Q: What does r2SCAN+rVV10 with HSE06 band edges give for Zr_{Lu} in rhombohedral LuTlTe2 [#166] (in the growth that favours it most)?
A: The defect formation energy with EF halfway between the VBM and CBM is 0.47 eV.

Q: What does r2SCAN with HSE06 band edges give for S vacancy in monoclinic Cu2SiS3 [Cc] (site 4a at 0.37 0.42 0.12, in the growth that favours it most) (remark: further charges may be stable)?
A: The defect formation energy with EF halfway between the VBM and CBM is 1.43 eV.

Task: estimate the r2SCAN with HSE06 band edges result for Co_{Ti} in rutile TiO2 (in the growth that favours it most).
Answer: defect formation energy with EF halfway between the VBM and CBM 0.67 eV

Task: estimate the r2SCAN with HSE06 band edges result for F_{O} in triclinic Bi4O7 [#2] (site 2i at 0.29 0.05 0.44, in equilibrium with the phases into which the crystal would decompose).
Answer: defect formation energy with EF halfway between the VBM and CBM 0.26 eV

Task: estimate the r2SCAN+rVV10 with HSE06 band edges result for Sr_{Cs} in tetragonal NaCsTe [#129] (in the growth that favours it most).
Answer: defect formation energy with EF halfway between the VBM and CBM 0.07 eV

Task: estimate the r2SCAN with HSE06 band edges result for V_{O} in cubic Bi12SiO20 [#197] (site 8c at 0.41 0.41 0.41, in the growth that favours it most).
Answer: defect formation energy with EF halfway between the VBM and CBM 0.33 eV

Q: What does r2SCAN+rVV10 with HSE06 band edges give for S_{Se} in hexagonal MoSeS [#187] (in the growth that favours it most)?
A: The defect formation energy with EF halfway between the VBM and CBM is -0.06 eV.

Task: estimate the r2SCAN with HSE06 band edges result for interstitial Ca in Ca3(BO3)2 [R-3c] (in the growth that favours it most) (remark: further charges may be stable).
Answer: defect formation energy with EF halfway between the VBM and CBM 3.07 eV

Task: estimate the r2SCAN with HSE06 band edges result for S_{O} in monoclinic TeSeO4 [#9] (site 4a at 0.5 0.25 0.82, in the growth that favours it most) (remark: further charges may be stable).
Answer: defect formation energy with EF halfway between the VBM and CBM 3.52 eV

Task: estimate the r2SCAN+rVV10 with HSE06 band edges result for Sb on Te's site in BaCaTe4 [P4/nbm] (in the growth that favours it most).
Answer: defect formation energy with EF halfway between the VBM and CBM 1.14 eV

Q: What does r2SCAN with HSE06 band edges give for S_{Si} in triclinic Ag10Si3S11 [#2] (site 2i at 0.3 0.51 0.3, in the growth that favours it most) (remark: further charges may be stable)?
A: The defect formation energy with EF halfway between the VBM and CBM is 1.93 eV.

Task: estimate the r2SCAN with HSE06 band edges result for V_{P} in cubic Mg3Si6P8 [#212] (site 24e at 0.11 0.14 0.38, in the growth that favours it most) (remark: further charges may be stable).
Answer: defect formation energy with EF halfway between the VBM and CBM 2.00 eV